According to RPBE on rescaled r2SCAN geometries, Br interstitial migration in tantalum heminitride (Ta<sub>2</sub>N) (P-31m, #162) (remark: not checked against measurements; the lowest interstitial has a host atom off its site, which may take a high barrier to reach; in the undisturbed crystal it would dissolve less, bind to vacancies more strongly and perhaps move faster; the small cell strains the interstitial, raising its energy; the small cell strains the saddle, raising its energy; reaching this path from the most stable site may cost more) has a classical (001) in-plane migration barrier (no ZPE) of 0.58 eV and a diffusion barrier in the (001) plane with r2SCAN zero-point correction of 0.57 eV.
According to RPBE on rescaled r2SCAN geometries, C migration by the interstitial mechanism in MoP (P-6m2) (remark: not checked against measurements) has a classical (001) in-plane migration barrier (no ZPE) of 1.07 eV and a diffusion barrier in the (001) plane with r2SCAN zero-point correction of 1.07 eV.
At the r2SCAN meta-GGA level, B interstitial migration in niobium trialuminide (NbAl<sub>3</sub>) (I4/mmm, #139) (remark: not checked against measurements) shows a classical (001) in-plane migration barrier (no ZPE) of 2.33 eV and a (001) in-plane migration barrier with zero-point correction of 2.27 eV.
According to RPBE on rescaled r2SCAN geometries, Cl migration by the interstitial mechanism in Pd2Si (P-62m) (on the way Cl takes a site of Pd and pushes that atom out) (remark: not checked against measurements; the whole cell distorts at a saddle, so it may depend much on the cell's size; the small cell strains the saddle, raising its energy; the barrier within one plane is at rougher settings; one hop wasn't confirmed by a DFT saddle, so a barrier may be higher; a lower path may have been missed) has a classical (001) in-plane migration barrier (no ZPE) of 1.87 eV and a diffusion barrier in the (001) plane with r2SCAN zero-point correction of 1.87 eV.
At the r2SCAN meta-GGA level, B interstitial migration in vanadium aluminium carbide (V<sub>2</sub>AlC) (P6<sub>3</sub>/mmc, #194) (remark: not checked against measurements) shows a classical (001) in-plane migration barrier (no ZPE) of 0.79 eV and a (001) in-plane migration barrier with zero-point correction of 0.78 eV.
At the r2SCAN+rVV10 on rescaled r2SCAN geometries level, C interstitial migration in tantalum diboride (TaB<sub>2</sub>) (P6/mmm, #191) (remark: not checked against measurements; the real crystal is probably full of vacancies, unlike this ideal one) shows a classical (001) in-plane migration barrier (no ZPE) of 0.64 eV and a diffusion barrier in the (001) plane with r2SCAN zero-point correction of 0.59 eV.